## Ru$_{2}$La$_{3}$ [#167], Sr replacing La (Sr$_\text{La}$), 1 in every 18 substituted
GGA-PBEsol results
density of states within about 0.4 eV of the Fermi energy: 0.694 states/eV per atom

## Cd$_{5}$SSe$_{2}$Te$_{2}$ [#8]
Stillinger-Weber (force field) results
Hill shear modulus: 26.44 GPa
aggregate Young's modulus Y (VRH): 67.28 GPa
Hill-averaged Poisson ratio: 0.272
isotropic aggregate V$_{P}$: 3.858 km s⁻¹
S-wave velocity of the polycrystalline material: 2.158 km s⁻¹
θ$_{D}$ from elastic constants: 231.5 K

## InRbSeS [#10]
GGA-PBEsol results
atomic volume: 26.6 A^3/atom

## chalcopyrite copper aluminum selenide [#122], Ni replacing Al (Ni$_\text{Al}$), 1 in every 10 substituted
SOGGA results
remark: doubtful: the moment doesn't fit the electron count, so bands are partly filled on this k-mesh
total magnetization of the cell: 2.221 Bohr magnetons
highest spin moment of any atom: 0.977 Bohr magnetons

## B1 magnesium monoxide, Rh replacing Mg (Rh$_\text{Mg}$), 1 in every 27 substituted
r2SCAN meta-GGA results
substitution energy E$_{sub}$: 5.88 eV

## FeSi2 [Fm-3m], (110) surface, 5.7 Å film
WC results
density of states within about 0.2 eV of the Fermi energy: 0.703 states/eV per atom

## WSSe [#58], neutral vacancy on the W sublattice (V$_\text{W}$), supercell size: 24 atoms, reference: pure elements
rev-vdW-DF2 results
defect formation enthalpy ΔH$_{f}$: 4.90 eV

## ZnSrOTe [#36]
r2SCAN meta-GGA results
harmonic mean of the directional hole effective masses: 0.388 m_e

## YSc2Pd4Zn [R-3m], Ga substituting for Zn, 1 in 4
GAM results
density of states within about 0.4 eV of the Fermi energy: 0.727 states/eV per atom

## Ca$_{4}$TeSF$_{4}$ [#65]
GGA-PBEsol results
remark: doubtful: it relaxed to a cell whose proportions differ from the given one's by over 8%
ΔH$_{f}$: -3.05 eV/atom

## Sn$_{5}$AgSr$_{2}$ [#107], neutral vacancy on the Sn sublattice (V$_\text{Sn}$) (8-fold site), supercell size: 32 atoms, reference: pure elements
GGA-PBEsol results
remark: doubtful
defect formation enthalpy ΔH$_{f}$: 0.81 eV

## ordered Sc$_{0.5}$Al$_{0.5}$N [#99], Ti replacing Sc (Ti$_\text{Sc}$) (site 1 of 3), 1 in every 12 substituted
r2SCAN meta-GGA results
substitution energy E$_{sub}$: 0.38 eV

## Al2B3N5 [Imm2], Ga substituting for B (site 2 of 2), 1 in 15
r2SCAN+rVV10 results
substitution energy E$_{sub}$: 1.43 eV

## Hg₆SeSTe₄ [Cm, monoclinic]
optB88-vdW results
ΔH$_{f}$: -0.08 eV/atom

## A15 AuV$_{3}$, Li replacing Au (Li$_\text{Au}$), 1 in every 8 substituted
MACE-MPA-0 (machine-learned potential) results
substitution energy E$_{sub}$: 1.70 eV

## CoMnCa$_{2}$Ba$_{2}$N$_{4}$ [#8]
WC results
magnetic moment: 0.30 Bohr magnetons per atom

## Al3PAsSb [C2221], (100) surface, 8.7 Å film
r2SCAN+D3(BJ) results
work function φ: 4.78 eV

## VBiSrO$_{5}$ [#2], Cl replacing O (Cl$_\text{O}$) (site 3 of 5), 1 in every 20 substituted
GGA-PBEsol results
total magnetization of the cell: 1 Bohr magnetons
highest spin moment of any atom: 0.149 Bohr magnetons

## Mo$_{2}$BaF$_{8}$ [#71]
GGA-PBEsol results
remark: not the ground state
magnetic moment: 0.55 Bohr magnetons per atom

## AlLa$_{5}$Se$_{8}$ [#82]
HSE06 hybrid DFT results
remark: doubtful
computed maximum bandgap in the neighbourhood of the Fermi energy: 0.875 eV

## V$_{3}$HfO$_{8}$ [#8], neutral vacancy on the vanadium sublattice (v$_\text{V}$) (site 2 of 3), 36 atoms per supercell
GGA-PBEsol results
density of states within about 0.4 eV of the Fermi energy: 0.256 states/eV per atom
spin polarization near E$_{F}$: 69.42 %
total magnetization of the cell: 4 Bohr magnetons
highest spin moment of any atom: 0.713 Bohr magnetons

## TiZrGe [#189]
r2SCAN+rVV10 results
density of states within about 0.4 eV of the Fermi energy: 0.678 states/eV per atom

## PdPtTeSe$_{3}$ [#7], neutral Pd interstitial (Pd$_\text{i}$), 24 atoms per supercell
r2SCAN meta-GGA results
density of states within about 0.4 eV of the Fermi energy: 0.344 states/eV per atom

## WCrB [Immm], (100) surface, 6.1 Å film
HSE06 hybrid DFT results
computed electronic band gap: 0.00 eV

## RbGdTe4 [P4/nbm]
SCAN+rVV10 results
highest spin moment of any atom: 6.895 Bohr magnetons

## Bi$_{2}$AuRb$_{2}$Cs$_{3}$ [#166]
r2SCAN meta-GGA results
cell parameter a: 6.437 Å
c-axis length: 30.38 Å

## Zr$_{2}$Hf$_{3}$S$_{8}$Te$_{2}$ [#8], nanosheet, 2 monolayers
HSE12 results
CBM depth below vacuum: 4.86 eV

## Pd$_{2}$PtBa$_{4}$ [#122]
GGA-PBEsol results
density of states within about 0.4 eV of the Fermi energy: 0.533 states/eV per atom

## Cs4CrSeS3 [Cm]
GGA-PBEsol results
magnetic moment: 0.22 Bohr magnetons per atom

## M-type gadolinium orthotantalate [#15], Al replacing Ta (Al$_\text{Ta}$), 1 in every 4 substituted
GGA-PBEsol results
substitution energy E$_{sub}$: 5.47 eV

## Be$_{2}$MgP$_{2}$ (11$\bar{2}$0) surface [#164], 9.1 Å thick film
GGA-PBEsol results
IP: 4.82 eV

## UBC (uranium boron carbide) [#63], neutral vacancy on the B sublattice (V$_\text{B}$), supercell size: 24 atoms, reference: pure elements
BEEF-vdW results
remark: doubtful: it includes the strain energy of another functional's geometry
defect formation enthalpy ΔH$_{f}$: 2.95 eV